SbO(SO4)F (space group P2_1/c, no. 14); G0W0@r2SCAN (with r2SCAN's spin-orbit coupling added); calculated Eg^dir (G0W0+SOC) 5.82 eV; calculated Eg,dir − Eg (G0W0+SOC) 0.00 eV
In2SeS2 (space group R3m, no. 160); evGW0; calculated E_gap 1.6 eV
cesium bismuth telluride Cs3BiTe3 (space group P2_13, no. 198); r2SCAN+rVV10; ρ_calc 4.78 g/cm^3; decomposition energy (negative if stable) -22 meV/atom; cohesive energy Ec 2.76 eV atom⁻¹
VSbO5 (space group P4_12_12, no. 92), neutral vacancy on the oxygen sublattice (v_O), μ_O at the O-rich limit; r2SCAN meta-GGA; E_form 2.8 eV
palladium zinc silicide Pd2ZnSi (space group P2_1, no. 4), (10-3) slab; r2SCAN meta-GGA; surface energy per unit area 1.3 J/m²
Lu15AgTi7WO40 (space group P1, no. 1); r2SCANh; calculated E_gap 2.3 eV
Hf3SiO8 (space group I-42m, no. 121), (112) slab; r2SCAN meta-GGA; surface energy per unit area 1.7 J/m²
Na3Cu26 intermetallic (space group P2_1/m, no. 11); r2SCAN+rVV10; V/N 14 Å^3/atom